First-principles data

According to PBEsol, the (11-20) surface of delafossite CuYO2 (space group R-3m) (5.3 Å film) has an electron affinity χ of 1.86 eV. At the r2SCAN level, a nanosheet of 1T-hafnium diselenide (space group P3̄m1) (3 ML) shows an electron affinity χ of 5.07 eV. Experimentally, SiO2 (amorphous) has an electron affinity of 0.9 eV (298 K). According to PBEsol, the (010) face of SiO₂ (silica) (space group Cc) (film 13.1 angstroms in thickness) has an electron affinity χ of 4.93 eV. According to HSE06@PBE, neutral antisite S on the Pt sublattice (S_Pt) in a sheet of PtS₂ (platinum disulfide) (36-atom supercell) has an electron affinity χ of 4.49 eV. According to PBE+D3(BJ), a nanosheet of W₂MoS₃Se₃ (space group Cm) (2 ML) (remark: doubtful) has an electron affinity χ of 3.65 eV. At the PBEsol level, the (001) face of pseudobrookite-type magnesium dititanate (film 15.2 angstroms in thickness) shows an electron affinity χ of 4.15 eV. At the PBE+D3 level, the (11-20) surface of InAlSb2 (space group R3m) (9.1 Å film) shows an electron affinity χ of 3.84 eV. At the r2SCAN+rVV10 level, a nanosheet of MoSSe (space group Cm) (3 ML) (remark: doubtful) shows an electron affinity χ of 4.35 eV. At the PBE level, the (010) face of arsenopyrite-type FeSbS (film 11.7 angstroms in thickness) (remark: doubtful) shows an electron affinity χ of 4.61 eV. According to PBEsol, a sheet of MoTeSe has an electron affinity χ of 3.84 eV. At the PBE+D3(BJ) level, the (112̄0) face of ordered InAs₀.₅Sb₀.₅ (space group P3m1) (film 8.9 angstroms in thickness) shows an electron affinity χ of 3.91 eV. According to HSE06, a nanosheet of SnScSbTe₄ has an electron affinity χ of 4.03 eV. At the SCAN level, a nanosheet of Bi₂SbAsSe₃Te₃ (remark: doubtful) shows an electron affinity χ of 4.84 eV. At the PBEsol level, a nanosheet of ScSbTe₃ shows an electron affinity χ of 4.86 eV. In experiments on SrTiO3 (Pm-3m), the electron affinity is 3.9 eV. According to PBE, the (100) face of tetragonal strontium titanate (space group I4/mcm) (film 5.5 angstroms in thickness) has an electron affinity χ of 2.30 eV. At the r2SCAN level, the (010) face of ordered Sc₀.₅In₀.₅N (space group Pmmn) (film 9.2 angstroms in thickness) shows an electron affinity χ of 2.47 eV. As measured, AlAs (F-43m) has an electron affinity of 3.5 eV (300 K). At the LDA level, the (101̄0) face of wurtzite aluminum arsenide (space group P6₃mc) (film 13.9 angstroms in thickness) shows an electron affinity χ of 4.11 eV. According to HSE06@PBE, the (100) face of RbKS₃ (space group Cmc2₁) (film 7.4 angstroms in thickness) has an electron affinity χ of 2.51 eV. At the PBE level, the (010) face of Ba₂LaNbO₆ (space group C2/m) (film 6.1 angstroms in thickness) shows an electron affinity χ of 1.58 eV. At the HSE06@PBE level, a nanosheet of Ga₆TeSe₃S₂ (space group Cm) (2 ML) (remark: doubtful) shows an electron affinity χ of 3.99 eV. According to PBE+D3(BJ), a nanosheet of Zn₂PI (space group R3m) (2 ML) (remark: doubtful) has an electron affinity χ of 3.40 eV. In experiments on InN (P63mc), the electron affinity is 5.7 eV. According to r2SCAN, the (11-20) surface of wurtzite InN (space group P63mc) (5.4 Å film) has an electron affinity χ of 4.75 eV. According to PBE, a (100)-cut slab of ZrO₂ (zirconia) (thickness ≈ 9 Å, Hf substituted for the outermost Zr) has an electron affinity χ of 2.02 eV. According to PBE, the (010) face of BaNCSCl (space group P2₁/m) (film 4.6 angstroms in thickness) has an electron affinity χ of 2.08 eV.